Computed values

| crystal | case | method | remark | E_onset (O K-edge, σ = 0.25 Mb) [eV] | O K-edge XAS centroid (528–548 eV) [eV] | O K-edge XAS peak position (1st of 3 peaks) [eV] | photon energy of O K-edge absorption peak 2 of 3 [eV] | hν at O K-edge XAS peak 3 of 3 [eV] |
|---|---|---|---|---|---|---|---|---|
| a-InGaZnO₄ (cooling rate 270 K/ps) | O atom (neighbours Zn at 1.84 Å (which has 3 O), In at 2.09 Å (6 O), In at 2.11 Å (6 O); 3.0 Å from the defect) at an O vacancy (charge 0; the missing O was bonded to 1 In, 1 Ga and 2 Zn; nearest metals Ga at 1.7 Å, In at 1.8 Å, Zn at 2.5 Å, Zn at 2.6 Å and Ga at 3.4 Å), 1 eV line broadening, absolute energy scale set by the measured peak of ZnO | r2SCAN with a full core hole | such values missed their lab check; a learned potential made the glass | 531.48 | 538.38 | 533.3 | 536.6 | 540.7 |